Task: estimate the HSE12 result for the (11-20) surface of VNbCSn (space group P-6m2) (6.3 Å film).
Answer: work function 4.0 eV

Task: estimate the r²SCAN result for a (100)-oriented surface of Ni-Cu compound Ni₄Cu₅ (space group I4/mmm) (11.2 Å film).
Answer: work function 4.5 eV

Q: What does HSE give for a (100)-oriented surface of calcium rhodium germanide CaRh₂Ge₂ (space group I4/mmm) (8.2 Å film)?
A: The work function is 4.1 eV.

Task: estimate the HSE result for a (0001) thin film of Nb-Co compound NbCo₃ (about 14 Å thick, with Ir for the outermost Co).
Answer: work function 5.6 eV

Q: What does r2SCAN+rVV10 give for a (100)-oriented surface of Zr-Ni-Sn compound Zr₂Ni₂Sn (space group P4₂/mnm) (3.5 Å film)?
A: The work function is 3.8 eV.

Task: estimate the HSE result for InSbSe₂(112̄0) (space group R3̄m) (18.7 Å film).
Answer: work function 4.1 eV

Q: What does r²SCAN give for a (100) thin film of Hf-Zr-Zn compound HfZrZn₄ (about 8 Å thick ({11-20} on the underlying hexagonal axes), with Li for the outermost Zn)?
A: The work function is 4.0 eV.

Q: What does HSE give for the (110) surface of Ti5Mo3 (space group P4/mmm) (4.5 Å film)?
A: The work function is 4.5 eV.

Q: What does rVV10 give for a sheet of 1T-Ta2CS2 (space group P-3m1) (1 layer)?
A: The work function is 5.5 eV.

Q: What does r²SCAN give for a (010)-oriented surface of zirconium titanium nitride Zr₃Ti₂N₅ (space group Immm) (8.9 Å film)?
A: The work function is 2.2 eV.

Task: estimate the r2SCAN+rVV10 result for the (110) surface of TaMnCo2 (space group Fm-3m) (8.3 Å film).
Answer: work function 4.8 eV

Q: What does BEEF-vdW give for Y₄SeS₂(112̄0) (space group R3̄m) (3.8 Å film)?
A: The work function is 3.1 eV.

Task: estimate the r2SCAN+SOC result for the (110) surface of Ir2ZnGa (space group P4/mmm) (6.4 Å film).
Answer: work function 4.9 eV

Task: estimate the DFT-LDA result for GaAl₂PAs₂(001) (space group Immm) (11.3 Å film).
Answer: work function 4.8 eV

Task: estimate the HISS result for the (110) surface of La3Cu2Zn (space group P4/mmm) (10.3 Å film).
Answer: work function 2.9 eV

Q: What does r²SCAN give for a (0001) thin film of Mn-Ga-Sn compound Mn₂Ga₂Sn (about 15 Å thick (on the ordered crystal's own axes), with Cd for the outermost Ga)?
A: The work function is 4.0 eV.

Task: estimate the r2SCAN+SOC result for a (110)-oriented surface of hafnium tantalum silicide HfTa₃Si₂ (space group Fmm2) (8.8 Å film).
Answer: work function 3.9 eV

Q: What does r²SCAN give for the (100) surface of VO (space group P4/nmm) (4.2 Å film)?
A: The work function is 3.5 eV.

Q: What does SOGGA give for the (100) surface of TiSiSb (space group P4/nmm) (5.4 Å film)?
A: The work function is 4.3 eV.

Task: estimate the HSE result for a (112̄0)-oriented surface of Sr-Pd-In compound SrPd₂In (space group R3̄m) (11.5 Å film).
Answer: work function 3.6 eV

Q: What does GGA-PBEsol give for a (112̄0)-oriented surface of barium zirconium palladium antimonide BaZrPd₂Sb₂ (space group P3̄m1) (6.8 Å film)?
A: The work function is 3.6 eV.

Q: What does MS-PBEl give for a (112̄0)-oriented surface of hafnium nickel phosphide HfNiP (space group P6₃/mmc) (5.5 Å film)?
A: The work function is 4.2 eV.

Q: What does r²SCAN give for AuTe₂Cl(010) (space group Cm) (4.0 Å film) (remark: doubtful)?
A: The work function is 5.7 eV.

Q: What does r²SCAN give for a (111)-oriented surface of nickel indium nitride Ni₆In₂N (space group Fm3̄m) (4.3 Å film)?
A: The work function is 4.8 eV.

Task: estimate the vdW-DF2 result for a (101)-oriented surface of lanthanum yttrium tin oxide La₂Y₄Sn₃O₂ (space group I4/mmm) (9.1 Å film).
Answer: work function 2.3 eV

Q: What does HSE give for a (112̄0)-oriented surface of molybdenum cobalt nickel silicide Mo₂CoNiSi₂ (space group R3m) (7.7 Å film)?
A: The work function is 4.5 eV.

Task: estimate the SCAN+rVV10 result for a (100) thin film of scandium aluminum germanide ScAlGe (about 8 Å thick (on the ordered crystal's own axes)).
Answer: work function 3.3 eV

Q: What does GGA-PBEsol give for the (110) surface of TaNbCrFe (space group P4mm) (4.3 Å film)?
A: The work function is 4.5 eV.

Q: What does GGA-PBEsol give for the (100) surface of IrRhNi2 (space group I-4m2) (5.4 Å film)?
A: The work function is 5.3 eV.

Q: What does HSE give for a (112̄0)-oriented surface of Zr-Ni-Cu-Ga compound Zr₂Ni₃CuGa₂ (space group P3m1) (4.1 Å film)?
A: The work function is 4.2 eV.

Q: What does r²SCAN give for a (101) thin film of calcium germanide CaGe₃ (about 13 Å thick, with Ga for the outermost Ge)?
A: The work function is 4.1 eV.

Task: estimate the GGA-PBEsol result for the (11-20) surface of Fe3Co5 (space group P3m1) (6.1 Å film).
Answer: work function 4.3 eV